Simulation summary

formula & space group & case & functional & remark & result \\
\hline
orthorhombic PdSe2 & Pbca & (100) surface, 15.8 Å film & GGA-PBE & - & D(E) averaged from about 0.2 eV below to about 0.2 eV above E$_{F}$ 0.573 states/eV per atom \\
3R-NbS$_{2}$ & - & 2D slab, 1 layer thick & MS2 & - & D(E) averaged from about 0.2 eV below to about 0.2 eV above E$_{F}$ 0.854 states/eV per atom \\
WGeSi & - & film, in (100) orientation,, ca. 8 Å thick, outermost germanium exchanged for platinum & DFT-LDA & - & D(E) averaged from about 0.2 eV below to about 0.2 eV above E$_{F}$ 0.718 states/eV per atom \\
PdAs$_{2}$ & I4/mmm, tetragonal & 2D slab, 1 layer thick & PBE+D3(BJ) & doubtful & D(E) averaged from about 0.2 eV below to about 0.2 eV above E$_{F}$ 0.202 states/eV per atom \\
(110) B2 PtAl surface & Pm-3m, cubic & 4.3 Å thick film & GGA-PBEsol & - & D(E) averaged from about 0.2 eV below to about 0.2 eV above E$_{F}$ 0.541 states/eV per atom \\
(100) CoNi$_{2}$Si$_{6}$ surface & Immm, orthorhombic & 3.8 Å thick film & GGA-PBE & doubtful & D(E) averaged from about 0.2 eV below to about 0.2 eV above E$_{F}$ 0.346 states/eV per atom \\
BiPd & P6$_{3}$/mmc, hexagonal & - & WC & - & D(E) averaged from about 0.2 eV below to about 0.2 eV above E$_{F}$ 0.476 states/eV per atom; mean Fermi speed 8.586 10⁵ m/s \\
(010) marcasite FeTe$_{2}$ surface & - & 9.4 Å thick film & GGA-PBE & doubtful & D(E) averaged from about 0.2 eV below to about 0.2 eV above E$_{F}$ 0.907 states/eV per atom \\
(001) CaBi$_{2}$ surface & Cmcm, orthorhombic & 6.8 Å thick film & rSCAN & - & D(E) averaged from about 0.2 eV below to about 0.2 eV above E$_{F}$ 0.891 states/eV per atom \\
ZrSeTe & P3m1, trigonal & 2D slab, 2 ML & r²SCAN & - & D(E) averaged from about 0.2 eV below to about 0.2 eV above E$_{F}$ 0.181 states/eV per atom \\
TaMoS$_{4}$ & Pm, monoclinic & 2D slab, 1 layer thick & optB88-vdW & doubtful: the average over energy may be far from the value at the Fermi level itself, and can even change the other way & D(E) averaged from about 0.2 eV below to about 0.2 eV above E$_{F}$ 0.433 states/eV per atom \\
ordered InAs$_{0.5}$Sb$_{0.5}$ & Cm, monoclinic & - & GGA-PBE & - & D(E) averaged from about 0.2 eV below to about 0.2 eV above E$_{F}$ 0.415 states/eV per atom \\
R8 Ge & - & - & GGA-PBEsol & - & D(E) averaged from about 0.2 eV below to about 0.2 eV above E$_{F}$ 0.143 states/eV per atom \\
(100) SnSi$_{2}$CGe$_{2}$ surface & Imm2, orthorhombic & 5.6 Å thick film & GGA-PBEsol & - & D(E) averaged from about 0.2 eV below to about 0.2 eV above E$_{F}$ 0.299 states/eV per atom \\
(101) CuO surface & P4$_{2}$/mmc, tetragonal & 7.7 Å thick film & PBE+U & - & D(E) averaged from about 0.2 eV below to about 0.2 eV above E$_{F}$ 0.632 states/eV per atom \\
(100) TiPdAlAs surface & Pmn2$_{1}$, orthorhombic & 5.4 Å thick film & GGA-PBEsol & doubtful & D(E) averaged from about 0.2 eV below to about 0.2 eV above E$_{F}$ 0.396 states/eV per atom \\
MnSb & - & (10-10) film, about 10 Å thick, with P for the outermost Sb & GGA-PBEsol & - & D(E) averaged from about 0.2 eV below to about 0.2 eV above E$_{F}$ 0.667 states/eV per atom; spin polarisation near the Fermi level 3.00 %; largest atomic spin magnetic moment 2.992 Bohr magnetons \\
Ni2AuAlSb2 & R3m & (11-20) surface, 6.2 Å film & DFT-LDA & doubtful & D(E) averaged from about 0.2 eV below to about 0.2 eV above E$_{F}$ 0.642 states/eV per atom \\
rutile VO2 & P42/mnm & (100) surface, 4.6 Å film & PBE+U & doubtful: the cells may be in different spin or electronic states, so their differences needn't come from the stated change & D(E) averaged from about 0.2 eV below to about 0.2 eV above E$_{F}$ 0.220 states/eV per atom \\
(10-10) TaMoN$_{2}$ surface & P-3m1, trigonal & 7.4 Å thick film & DFT-LDA & - & D(E) averaged from about 0.2 eV below to about 0.2 eV above E$_{F}$ 0.390 states/eV per atom \\
Ca2MgPtPd & Imm2 & - & GGA-PBE & - & D(E) averaged from about 0.2 eV below to about 0.2 eV above E$_{F}$ 0.425 states/eV per atom \\
BaNi$_{2}$P$_{2}$ & I4/mmm, tetragonal & - & GGA-PBE & - & D(E) averaged from about 0.2 eV below to about 0.2 eV above E$_{F}$ 0.732 states/eV per atom \\
InBi & P4/nmm, tetragonal & - & GGA-PBEsol & doubtful & D(E) averaged from about 0.2 eV below to about 0.2 eV above E$_{F}$ 0.290 states/eV per atom \\
(010) TiTaSi$_{4}$ surface & Amm2, orthorhombic & 7.1 Å thick film & r2SCAN+SOC & - & D(E) averaged from about 0.2 eV below to about 0.2 eV above E$_{F}$ 0.392 states/eV per atom \\